First-principles data

When the S-P pair (S_O–P_Si) in quartz (silicon(IV) oxide) in P3221, #154 (charge 0, spin 1/2, about C1 symmetry, nucleus: O with 1 P at 1.59 Å and 1 Si at 1.64 Å, 1.59 Å from the atom with the most spin) is calculated with r2SCAN on HSE06 geometries (remark: this charge is never the stable one), the ¹⁷O NQCC is -7.21 MHz and the net spin within the atom's Voronoi cell is 0.014 electrons.
We ran r2SCAN+rVV10 on rescaled r2SCAN geometries on the Cl–vacancy complex in Nb (columbium) in Im-3m, #229 (Cl neighboring 5 Nb, incl. vacancy formation, μ_Cl from HCl with H2 as product) (remark: not checked against measurements) and found that its solution energy without ZPE correction is 1.75 eV and its ZPE-corrected solution energy (ZPE from r2SCAN) is 1.73 eV.
We ran rev-vdW-DF2 on COH adsorbed on Al/Cu-terminated θ-CuAl2(101) and found that its net charge of the adsorbed species by Bader analysis is -2.20 e, its work function shift on adsorption at 1 adsorbate per 1.41 nm² is -0.12 eV and its highest harmonic vibrational frequency of the adsorbate is 3230 cm-1.
We ran r2SCAN ΔSCF on r2SCAN+rVV10 geometries on an F atom (bonded to Nb; F-Nb 1.89 Å; one of 4 alike) of intact adsorbed NbF5 on pristine Cu(111) (θ = 1.14 nm⁻²) (remark: its lab check passed, but had no case like this) and found that its BE(F 1s) relative to the Fermi edge with single-line experimental calibration is 684.61 eV.
We ran harmonic transition-state theory on rev-vdW-DF2 on the reaction NH3* → NH2* + H* on Rh(211) precovered with 2.8 CH2CHCH2 per nm² (1.07 nm² cell) (remark: this method missed its lab check on clean surfaces' barriers) and found that its decadic logarithm of the forward rate coefficient in s⁻¹ at 200 °C is 1.9, its decadic logarithm of the forward rate coefficient in s⁻¹ at 300 °C is 3.8, its decadic logarithm of the forward rate coefficient in s⁻¹ at 400 °C is 5.2, its log10 of the reverse rate constant in s⁻¹ at 300 °C, per site at unit coverages is 2.7 and its log10 of the reactive uptake coefficient at 300 °C, excluding site blocking by the layer is -4.9.
When a free-standing (110) film of 6 cation layers cut from rutile (P42/mnm) GeO2 (2×1 cell, bare, doped with 1 Si for Ge per 36 Å² cell, dopants in the outermost cation layer) is calculated with r2SCAN+rVV10 (remark: not checked against measurements), the mean doping-induced bond-vector change in cation layer 1 from the dopant-side face is 0.06 Å, the mean doping-induced bond-vector change in cation layer 2 from the dopant-side face is 0.01 Å, the mean doping-induced bond-vector change in cation layer 3 from the dopant-side face is 0.01 Å, the mean doping-induced bond-vector change in cation layer 4 from the dopant-side face is 0.00 Å, the mean doping-induced bond-vector change in cation layer 5 from the dopant-side face is 0.00 Å and the mean doping-induced bond-vector change in cation layer 6 from the dopant-side face is 0.00 Å.
When an O atom (bonded to 2 In and 1 Ga; 3.45 Å from the defect) at two interstitial H from a split H2 (charge 0; as one H on metal and a hydroxyl; the metals nearest to either H are In at 1.7 Å, Ga at 2.5 Å, In at 2.7 Å, In at 2.8 Å and In at 3.0 Å) in amorphous In-Ga-O with In:Ga = 2:1 is calculated with r2SCAN meta-GGA (remark: not checked against measurements; a learned potential made the glass; with the core hole its sign may differ), the O 1s XPS binding energy shift (initial-state approximation) referenced to the mean of all O sites in the defect-free film is -0.39 eV and the initial-state oxygen 1s core-electron binding energy minus that of the same atom without the defect is 0.09 eV.
When Au diffusing interstitially in Ta2C (ditantalum carbide) in P-3m1, #164 is calculated with r2SCAN meta-GGA, the net Bader charge of the Au atom in the transition state is -1.72 e, the μ(Au) at the transition state is 0 μB, the saddle-point relaxation volume is 26.1 Å^3 and the minimum Au-Ta distance at the transition state is 2.39 Å.
When gaseous SnH(vinyl) (name: hydrido(vinyl)tin) is calculated with binary-encounter-Bethe (BEB) theory on Hartree-Fock orbitals with an ωB97M-V threshold (remark: this method missed its lab check), the maximum total electron-impact ionization cross section is 9.96 Å².
We ran ωB97X-D3(BJ) on the gas-phase reaction Al(CH3)2F + HF → Al(CH3)F2 + CH4 and found that its activation entropy at 298 K and 1 bar relative to the separated reactants on the singlet surface is -146.2 J/(mol K) and its ZPE correction to the singlet barrier height measured from the isolated reactants is 3.9 kJ mol⁻¹.
We ran PBE0-D3(BJ)/SMD//B3LYP-D4 on H3PO4-assisted aqueous Si–N bond hydrolysis at Si(NH2)2-NH in the cyclic silicon nitride cluster model Si(NH2)2NH(SiH2NH) (3 extra explicit H2O, [etchant] = 1 M, associative pathway) (remark: this method missed its lab check; in ωB97M-V/SMD it lies below a neighboring minimum, so is no barrier from that side) and found that its free energy of the hydrogen-transfer transition state TS2 with respect to the isolated reactants at 25 °C is -20.4 kJ mol⁻¹, its relative Gibbs energy of TS4 (hydrogen transfer, 25 °C, separated reactants taken as zero) is -69.7 kJ mol⁻¹ and its relative Gibbs energy of TS5 (H transfer, 25 °C, separated reactants = 0) is -89.6 kJ mol⁻¹.
We ran HSE06-D3(BJ)//r2SCAN+rVV10 on the etch reaction GaF3(s) + 2 C2H6(g) → GaF(C2H5)2(g) + 2 HF(g) of GaF3 (bulk) in R-3c (remark: only r2SCAN+rVV10 has a lab check's verdict) and found that its overall reaction energy per atom removed is 4.08 eV.
When a surface Hf atom (bonded to 6 O, and to F of the adsorbate; 2.0 Å below the adsorbate-free surface's top heavy atom; one of 2 alike) beside intact adsorbed MoF6 on hydroxylated monoclinic HfO2(-111) slab carrying 2.3 terminal OH groups, 2.3 bridging OH groups and 2.3 H2O molecules per square nanometer of surface (θ = 0.76 nm⁻²) is calculated with r2SCAN ΔSCF on r2SCAN+rVV10 geometries (remark: its lab check passed, but had no case like this; a bond of the surface opens; less sure for a transition metal in a compound), the Hf 4f7/2 core-level shift with respect to the substrate line is 0.27 eV, the Hf 4f7/2 initial-state shift vs. the substrate line is 0.08 eV and the final-state (screening) contribution to the Hf 4f7/2 binding energy shift from the substrate line is 0.19 eV.
We ran r2SCAN with HSE06 band edges on interstitial Mo in luzonite Ga3AlAs4 in P-43m (an ordered alloy) (remark: a lower state may be missing) and found that its ZPL (e⁻ capture at q = +1) is 0.85 eV, its structural relaxation energy after a defect of charge +1 captures an electron is 0.13 eV, its mean phonon energy ħω for electron capture at q = +1 is 28 meV, its lower bound on the Huang–Rhys factor S for electron capture in charge state +1 is 4.6, its configuration-coordinate crossing-point barrier for electron capture by the +1 charge state is 1.00 eV and its luminescence band width at room temperature for capture of an electron by the defect with charge +1 is 0.20 eV.
We ran HSE06 hybrid DFT on the P-P pair (P_N–P_N) in wurtzite gallium mononitride in P63mc, #186 (charge +1, spin 1/2, about Cs symmetry, nucleus: N with 4 Ga at 1.92 to 1.96 Å, 3.3 Å from the atom with the most spin, mean of 2 alike) (remark: this charge is never the stable one) and found that its nitrogen-14 hyperfine interaction tensor eigenvalue closest to zero is 5.04 MHz, its ¹⁴N A-tensor eigenvalue of intermediate magnitude is 5.07 MHz, its largest-magnitude principal value of the ¹⁴N hyperfine tensor is 14.3 MHz and its core polarisation term of the ¹⁴N isotropic HFCC is -3.06 MHz.
When the reaction HCOOH* → CHOH* + O* on Mo(110) precovered with 2.7 N(CH3)2 per nm² (1.12 nm² cell) is calculated with harmonic transition-state theory on rev-vdW-DF2 (remark: this method missed its lab check on clean surfaces' barriers; the barrier may be too high, as the path starts above the reactants' lowest state), the decadic logarithm of the forward rate coefficient in s⁻¹ at 200 °C is 10.0, the decadic logarithm of the forward rate coefficient in s⁻¹ at 300 °C is 10.6, the decadic logarithm of the forward rate coefficient in s⁻¹ at 400 °C is 11.1 and the log10 of the reverse rate constant in s⁻¹ at 300 °C, per site at unit coverages is -1.9.
When an extra tin atom in porous organosilicate glass (SiCOH) with a 2:3 methyl-to-Si ratio (charge state +2, averaged over the lowest-energy site in each cell) is calculated with r2SCAN meta-GGA (remark: the glass is a bond-switching model), the Bader charge on the Sn atom is 1.53 e and the total magnetic moment is 0.0 μB.
When Pt on Si's site near the interface of SiO2 on Si(001) (model 3) (3.4 Å into the Si from interface 1) is calculated with HSE06 hybrid DFT (remark: one site in one model; shallow levels aren't counted), the stable charge state at the Si VBM is 0.00 e and the defect charge state with the Fermi level at the Si conduction band edge is -1 e.
We ran ωB97M-V/SMD//B3LYP-D4 on the aqueous cleavage of the Si-N bond of Si(OSiH3)3-NHSiH3 (a cluster model of silicon oxynitride) by HO2⁻ (keeping its O-O bond) (3 extra explicit H2O, [etchant] = 1 M, associative pathway) (remark: this method missed its lab check; ωB97M-V's Si-N barriers are far below those from measured etch rates) and found that its Gibbs free energy of activation ΔG‡ at 25 °C for the greatest climb from the reactants or any previously reached minimum is 29.6 kJ mol⁻¹, its log10 of the Eyring rate constant per bond (s⁻¹) at 25 °C and 1 M etchant is 7.6 and its log10 of the bimolecular Eyring rate constant per bond (L mol⁻¹ s⁻¹, 25 °C, dilute limit) is 7.6.
We ran ωB97M-V/SMD//B3LYP-D4 on the reaction intermediate for Si–O bond cleavage by F⁻ in SiF3-OSiH3 (SiO2 cluster model) in aqueous solution (no further explicit waters, etchant at 1 mol/L, associative path; at this point: adduct) and found that its Wiberg bond index of the Si–O bond to the leaving group is 0.68, its IAO net charge q(Si) of the central atom is 2.05 e and its leaving O atom charge (IAO) is -1.03 e.
When the gas-phase dissociative ionization e⁻ + CoCp(SMe2) → CoCp + Me2S⁺ + 2 e⁻ is calculated with B2GP-PLYP-D3(BJ)//ωB97X-D3(BJ) (remark: not checked against measurements), the Eth (thermochemical, 0 K) is 10.05 eV.
When the Mg-B pair (Mg_Si–B_C) in 4H-carborundum in P63mc, #186 (on the hexagonal site of Si and the quasi-cubic site of C, magnetic moment 2 μB at charge +1 and 1 μB at charge 0, metastable configuration at charge +1) is calculated with DD-r2SCAN (remark: one charge is never the lowest (negative U); from an extrapolated curve; such barriers missed their lab check, and real ones can be far lower), the height of the crossing point above the initial-state minimum in the configuration coordinate diagram, hole capture at q = 0 is 0.01 eV.
When HF-induced Si–Si bond scission in the silicon model cluster SiH(SiH3)2–SiH3 in the aqueous phase (no additional explicit H2O molecules, 1 mol/L etchant, direct route without an adduct) is calculated with DLPNO-CCSD(T)/CBS//B3LYP-D4 plus ωB97M-V/SMD solvation (remark: this method missed its lab check), the G(reactant complex) − G(separated reactants) at 25 °C is 18.8 kJ mol⁻¹, the Gibbs free energy of the TS relative to separated reactants, Si-F formation with Si-Si cleavage and H transfer, at 25 °C is 202.8 kJ mol⁻¹ and the Gibbs free energy of the product complex relative to the separated reactants at 25 °C is -58.8 kJ mol⁻¹.
We ran RPBE//rev-vdW-DF2 on H2* → 2 H* on NH-precovered Ru(0001) (9.8 NH/nm²) (A = 1.02 nm²) (remark: the layer rearranges into a higher form than its reference, and a lower one may exist; getting through the layer probably has a higher barrier) and found that its ETS − EIS, with the adsorbed reactant as initial state is 0.43 eV, its reverse activation barrier from the separately adsorbed products is 0.37 eV and its transition-state level on the energy profile, with the gas-phase reactant as zero is 0.45 eV.
We ran r2SCAN+rVV10 on an orthorhombic (Pca2_1) Hf0.5Zr0.5O2(001) ferroelectric capacitor with O-terminated RuO2(100) electrodes at zero bias (8 cation planes thick, ordered alloy, rutile RuO2 strained to fit the film, abrupt single-domain model, polarization counted from cubic fluorite, with 1 O removed for each outermost cation at its top interface) (remark: not checked against measurements; an electrode reconstructed; sensitive to spin) and found that its Δ[(φn,top + φn,bottom)/2] between polarization states (up − down) is 0.93 eV.
When substitutional B at a Si site of the coincidence interface joining Si-terminated CoSi2(111) to N-terminated wurtzite AlN(000-1) (solute coverage 1 atom per 1.10 nm², 9:13 coincidence cell, 13.9° rotation, AlN strained 0.7% and 0.7%) is calculated with r2SCAN meta-GGA (remark: this method missed its lab check; an idealized interface, with no sites tried inside the AlN; the conductor would break within itself first; includes a transfer of charge that parted faces wouldn't have), the solute-induced change in the work of separation per solute atom in the Rice-Wang model, solute on the AlN side after fracture (negative = embrittling) is -2.60 eV and the W_sep(segregated) − W_sep(clean) per unit area, solute on the AlN fracture surface is -0.38 J/m2.
We ran r2SCAN meta-GGA on the Y-F pair (Y_Zr–F_O) in monoclinic zirconium oxide in P21/c, #14 (q = 0, 3-fold coordinated O site, host O–Zr bond lengths 2.05–2.16 Å) and found that its net atomic charge from Bader analysis for one O atom 5.1 Å from the center of the defect is -1.35 e.
We ran r2SCAN+rVV10 on a surface Ga atom (bonded to 4 O, and to F of the adsorbate; 1.9 Å below the adsorbate-free surface's top heavy atom) beside reacted HF (split into F (on Ga) and H2O (with OH from the slab, with no bond to the surface)) on hydroxylated β-Ga2O3(010) surface with 5.8 terminal and 5.8 bridging OH groups per nm² (θ = 0.73 nm⁻²) (remark: other products may be lower) and found that its min. Ga-O bond distance is 1.86 Å, its longest Ga–O bond length is 2.09 Å and its Ga–F bond length to the adsorbate is 1.83 Å.
We ran r2SCAN meta-GGA on an O atom (bonded to 1 Ga and 2 Zn; to 1 Ga and 3 Zn without the defect; 2.84 Å from the defect) at an O vacancy (charge 0; the missing O was bonded to 1 Ga and 3 Zn; nearest metals Zn at 1.6 Å, Ga at 1.6 Å, Zn at 2.4 Å, Zn at 2.4 Å and Ga at 3.2 Å) in amorphous Ga-Zn-O with Ga:Zn = 1:5 (remark: such values missed their lab check; a learned potential made the glass) and found that its ¹⁷O quadrupole coupling constant (C_Q) is 5.57 MHz and its quadrupolar asymmetry parameter ηQ is 0.40.
We ran HSE06-D3(BJ)//r2SCAN+rVV10 on the etch step Br2(g) → Br (on 1 N and 1 Si) + Br (on 1 Si) (Br2 breaking its Br-Br bond) on clean β-Si3N4(0001) surface (in-plane cell area of 1.50 nm²) (remark: the surface is metastable, as it has a lower form) and found that its calculated pre-reaction bandgap of the thin slab with surface states is 3.77 eV, its highest occupied level of the slab relative to the vacuum level before reaction is -6.76 eV, its lowest unoccupied level of the slab relative to the vacuum level before reaction is -2.99 eV, its calculated electronic band gap of the thin slab in the transition structure, with surface states included is 1.16 eV and its calculated band gap of the thin slab with adsorbed products, including surface states is 1.63 eV.
We ran r2SCAN+rVV10 on a CuInP2S6-type CuInP2Se6 monolayer (+2% isotropic in-plane strain, structural relaxation from a polar state, polarization directed upward) (remark: not checked against measurements) and found that its VBM at K relative to the vacuum level above is -5.746 eV and its CBM energy at the Γ point referenced to the top-surface vacuum level is -4.492 eV.
We ran transition-state theory on rev-vdW-DF2//r2SCAN+rVV10 on the reaction Ga(CH3)2* → GaCH3* + CH3* (decomposition of an adsorbed fragment; the group's CH3 moves to a surface In atom that is bonded to its site, and its Ga atom bonds to a surface P atom that is two bonds from its site) at two bonded surface atoms (In-CH3 and P-Ga(CH3)2) on otherwise clean (110)-oriented InP surface (surface supercell of 1.47 nm²) (remark: r2SCAN+rVV10 missed its lab check on barriers) and found that its log10 of the rate constant in s⁻¹ at 400 °C is 6.8, its log10 of the rate constant in s⁻¹ at 550 °C is 7.9 and its log10 of the rate constant in s⁻¹ at 700 °C is 8.6.